Computed values

ThMn₂Co₃(112̄1) surface in P6/mmm, no. 191
functional: r²SCAN
surface energy: 1.78 J/m2